Calculated properties

r2SCAN+rVV10 run on NaSnSbBr6 in P42nm, 119Sn Mössbauer spectrum finished: Sn Mössbauer isomer shift with respect to CaSnO3 or SnO2 = 4.18 mm/s, quadrupole splitting ΔEQ of Sn = 0.16 mm/s, main component Vzz of the EFG tensor at Sn = -1.98 ×10²¹ V/m², Sn-site field-gradient asymmetry parameter = 0.15
r2SCAN+rVV10 run on C8H12Cl4N4Sn in P2_1/c, Sn-119 Mossbauer data finished: Sn Mössbauer isomer shift with respect to CaSnO3 or SnO2 = 1.44 mm/s, quadrupole splitting ΔEQ of Sn = 4.39 mm/s, main component Vzz of the EFG tensor at Sn = -52.8 ×10²¹ V/m², Sn-site field-gradient asymmetry parameter = 0.09
r²SCAN run on Ti3Sn in Pm-3n, Sn-119 Mossbauer data finished: Sn Mössbauer isomer shift with respect to CaSnO3 or SnO2 = 1.47 mm/s, quadrupole splitting ΔEQ of Sn = 0.00 mm/s
r²SCAN run on CeMn2SnO6 in R3, Sn-119 Mossbauer data finished: Sn Mössbauer isomer shift with respect to CaSnO3 or SnO2 = 0.19 mm/s, quadrupole splitting ΔEQ of Sn = -0.14 mm/s, main component Vzz of the EFG tensor at Sn = 1.64 ×10²¹ V/m², Sn-site field-gradient asymmetry parameter = 0.00
r²SCAN run on Ba2SnIr3O12 in C2, 119Sn Mössbauer spectrum finished: Sn Mössbauer isomer shift with respect to CaSnO3 or SnO2 = 0.22 mm/s, quadrupole splitting ΔEQ of Sn = -0.55 mm/s, main component Vzz of the EFG tensor at Sn = 6.36 ×10²¹ V/m², Sn-site field-gradient asymmetry parameter = 0.53
r2SCAN+rVV10 run on Cs3Sn2I2Cl5 in I4/mmm, Sn-119 Mossbauer data finished: Sn Mössbauer isomer shift with respect to CaSnO3 or SnO2 = 4.17 mm/s, quadrupole splitting ΔEQ of Sn = 0.29 mm/s, main component Vzz of the EFG tensor at Sn = -3.49 ×10²¹ V/m², Sn-site field-gradient asymmetry parameter = 0.00
r²SCAN run on Nb2Fe3Sn in P6_3/mmc, Sn-119 Mossbauer data finished: Sn Mössbauer isomer shift with respect to CaSnO3 or SnO2 = 1.39 mm/s, quadrupole splitting ΔEQ of Sn = 0.19 mm/s, main component Vzz of the EFG tensor at Sn = -2.25 ×10²¹ V/m², Sn-site field-gradient asymmetry parameter = 0.00
r²SCAN run on NiPtSn2 in P-3m1, Sn-119 Mossbauer data finished: Sn Mössbauer isomer shift with respect to CaSnO3 or SnO2 = 1.79 mm/s, quadrupole splitting ΔEQ of Sn = -0.59 mm/s, main component Vzz of the EFG tensor at Sn = 7.14 ×10²¹ V/m², Sn-site field-gradient asymmetry parameter = 0.00
r²SCAN run on Y2MgSnO6 in R3, 119Sn Mössbauer spectrum finished: Sn Mössbauer isomer shift with respect to CaSnO3 or SnO2 = 0.14 mm/s, quadrupole splitting ΔEQ of Sn = -0.14 mm/s, main component Vzz of the EFG tensor at Sn = 1.71 ×10²¹ V/m², Sn-site field-gradient asymmetry parameter = 0.00
r²SCAN run on CaSnS3 in R-3, Sn-119 Mossbauer data finished: Sn Mössbauer isomer shift with respect to CaSnO3 or SnO2 = 1.07 mm/s, quadrupole splitting ΔEQ of Sn = -0.03 mm/s, main component Vzz of the EFG tensor at Sn = 0.32 ×10²¹ V/m², Sn-site field-gradient asymmetry parameter = 0.00
r2SCAN+rVV10 run on Ba2SnBi4 in I4/mmm, Sn-119 Mossbauer data finished: Sn Mössbauer isomer shift with respect to CaSnO3 or SnO2 = 2.88 mm/s, quadrupole splitting ΔEQ of Sn = -1.54 mm/s, main component Vzz of the EFG tensor at Sn = 18.5 ×10²¹ V/m², Sn-site field-gradient asymmetry parameter = 0.00
r²SCAN run on GaSnSbO6 in P-31c, Sn-119 Mossbauer data finished: Sn Mössbauer isomer shift with respect to CaSnO3 or SnO2 = 0.00 mm/s, quadrupole splitting ΔEQ of Sn = 0.04 mm/s, main component Vzz of the EFG tensor at Sn = -0.50 ×10²¹ V/m², Sn-site field-gradient asymmetry parameter = 0.00